DFT results

formula  space group  case  functional  remark  result
RbLiTl2BrCl3  Pm  -  PET-OMAD-S (machine-learned potential)  -  heat of formation -1.36 eV atom⁻¹
GaFeMg  I4mm, No. 107  -  r2SCAN  not the ground state; doubtful; without LO-TO splitting  maximum zone-center phonon frequency (no LO-TO splitting) 271 cm⁻¹
Co$_{4}$MoTi$_{5}$  P4/mmm, No. 123  +0.75% biaxial strain in the (110) plane  r2SCAN+rVV10  -  computed VBM–CBM gap 0.00 eV
SnLi$_{2}$MgSe$_{3}$Te  Cm, No. 8  -  HSE06  -  V/N 27.2 Å³ per atom